DFT results

## regular (non-defect) O atom near the interface of an amorphous Al2O3 overlayer on SnO(001), 1.5 Å into the amorphous Al2O3 from interface 2, total charge +1, reaction: O-H → H on another O, sought towards the channel's middle
r²SCAN+rVV10 results
remark: one path at one site in one model; not checked against measurements
forward barrier: 1.55 eV
reverse barrier: 1.70 eV
reaction energy (final less initial state): -0.14 eV

## a Si dangling bond (backed by three C) near the interface of SiO2 on the polar faces of 4H-SiC, 0.8 Å into the 4H-SiC from interface 1, the Si face, (0001), of 4H-SiC against SiO2, total charge 0, reaction: Si-H → bare Si + H on a nearby anion
RPBE results
remark: one path at one site in one model; the same calculation in HSE06 missed its lab check
forward barrier: 2.82 eV

## O-Hf2 dangling bond near the amorphous-HfO2/monolayer-MoS2 heterointerface, 1.2 Å into the amorphous HfO2 from interface 1, total charge 0, reaction: O-H + H′2 → O-H′ + HH′
HSE06+D3(BJ) results
remark: one path at one site in one model; not checked against measurements
forward barrier: 1.25 eV
reverse barrier: 1.25 eV
reaction energy (final less initial state): 0.00 eV

## an O vacancy near the interface of GeO2 on Ge(001), 5.1 Å into the amorphous GeO2 from interface 2, total charge 0, reaction: Ge-Ge + a free H atom → Ge• + H-Ge, or a bridge of H
LC-ωPBE results
remark: one path at one site in one model; the start is hardly a minimum; not checked against measurements
forward barrier: 0.04 eV
reaction energy (final less initial state): -2.34 eV

## near-interface Si-O bond (regular, non-defective) in the SiO2/Si0.75Ge0.25(001) stack, Si0.75Ge0.25 strained to Si, 0.6 Å into the Si0.75Ge0.25 from interface 1, total charge 0, reaction: Si-O + NH3 → Si-NH2 + H-O
RPBE results
remark: one path at one site in one model; the bonds that change differ from those named; not checked against measurements
forward barrier: 1.79 eV
reverse barrier: 0.18 eV
reaction energy (final less initial state): 1.61 eV

## Ge dangling bond backed by two Si and one Ge near the interface of SiO2 on relaxed Si0.5Ge0.5(001), 0.5 Å into the Si0.5Ge0.5 from interface 2, total charge 0, reaction: Ge-H → bare Ge + H on a nearby anion
HSE results
remark: one path at one site in one model; this method missed its lab check
forward barrier: 1.91 eV
reverse barrier: 0.04 eV
reaction energy (final less initial state): 1.86 eV

## a regular Si-O bond near the interface of monoclinic HfO2(001) on amorphous SiO2, 0.6 Å into the amorphous SiO2 from interface 1, total charge 0, reaction: Si-O + NH3 → Si-NH2 + H-O
r²SCAN results
remark: one path at one site in one model; the bonds that change differ from those named; more than one step, with one saddle converged; not checked against measurements
forward barrier: 1.60 eV
reverse barrier: 1.27 eV

## a regular Si-O bond near the interface of SiO2 on GaN(1-100), 1.3 Å into the amorphous SiO2 from interface 1, total charge 0, reaction: Si-O + HF → Si-F + H-O
r²SCAN+rVV10 results
remark: one path at one site in one model; not checked against measurements
forward barrier: 1.64 eV
reverse barrier: 0.76 eV
reaction energy (final less initial state): 0.88 eV

## interfacial O vacancy in the SiO2/Si(001) model 2, 1.4 Å into the Si from interface 1, total charge 0, reaction: Si-Si + HCl → Si-Cl + H-Si
HISS results
remark: one path at one site in one model; may include a change elsewhere in the stack; not checked against measurements
forward barrier: 1.66 eV
reverse barrier: 1.65 eV
reaction energy (final less initial state): 0.01 eV

## near-interface Ge dangling bond backed by three Ge, SiO2 on Ge(001), 1.1 Å into the Ge from interface 2, total charge +1, reaction: Ge-H + H in a bond of the channel → bare Ge + H2
r²SCAN results
remark: one path at one site in one model; not checked against measurements
forward barrier: 0.93 eV